DFT results

compound, symmetry, method, heat of formation [eV per atom], experiment
Ba2AsCl, P63/mmc, r2SCAN+rVV10, -1.9, -
NdSi2Tc4, Cmmm, r2SCAN meta-GGA, -0.6, -
YMgPdSn, F-43m, r2SCAN meta-GGA, -0.5, -
B4LuY, P6/mmm, r2SCAN meta-GGA, -0.7, -
PPaPt, Cc, r2SCAN meta-GGA, -1.2, -
Cs2GeI4, Cmcm, GGA-PBE, -1.0, -
B2CIr2Th, I4/mmm, r2SCAN meta-GGA, -0.7, -
BeCu2Li3, P-3m1, r2SCAN meta-GGA, 0.1, -
Ba3MoO6, Fm-3m, BEEF-vdW, -2.5, -
GaLiMgO6Te, R3, HSE06 hybrid DFT, -1.8, -
ordered Sn0.5Ge0.5, F-43m, r2SCAN+rVV10, 0.0, -
F8K2SrZr, I4/mmm, r2SCAN meta-GGA, -3.8, -
NbO4Tl3, P-3, r2SCAN+rVV10, -1.7, -
B2Cs3O12Ta3, P31m, r2SCAN meta-GGA, -2.8, -
Cu2Ga4Mo, I4/mmm, r2SCAN meta-GGA, -0.1, -
LaMg4Cu, P-62m, r2SCAN meta-GGA, -0.1, -
KSbS2, P21/c, r2SCAN+rVV10, -0.8, -
KO4TlW, P-1, r2SCAN meta-GGA, -2.1, -
BaCl4Pb, I41/amd, r2SCAN meta-GGA, -2.2, -
diyttrium tricarbonate, C2, r2SCAN meta-GGA, -2.3, -
PbNb5Se8, C2/m, r2SCAN meta-GGA, -0.9, -
CdNa6O4, P63mc, r2SCAN meta-GGA, -1.3, -
AlC2Ta2Zr, P63/mmc, r2SCAN meta-GGA, -0.7, -
thallium(I) hexafluoroarsenate, R-3, r2SCAN meta-GGA, -2.3, -
KPZn, P-6m2, r2SCAN meta-GGA, -0.6, -
Li2HgSnTe4, I-4, r2SCAN+rVV10, -0.6, -
Cd(OH)Br, C2/m, r2SCAN+rVV10, -1.2, -
Ra2IrH4, I4/mmm, GGA-PBEsol, -0.5, -
AlCuLi2Sb2, P-4m2, HSE06 hybrid DFT, -0.4, -
AsSe3Ta3, P63/m, GGA-PBEsol, -0.8, -
antimony sesquioxide, Pnma, r2SCAN+rVV10, -1.4, "Sb2O3 (phase not stated): formation enthalpy -165.4 kcal/mol, or -1.434 eV/atom (291 K)"
Na2TeO3, Cm, r2SCAN meta-GGA, -1.6, Na2TeO3 (P21/c): formation enthalpy -1003 kJ/mol